formula  symmetry  case  functional  remark  substitution energy [eV]
Sc2ZrAl6  P6/mmm  Ti substituting for Zr, 1 in 6  GGA-PBEsol  -  0.58
rock-salt InAs  Fm-3m  Sn substituting for In, 1 in 16  HSE  doubtful  -0.05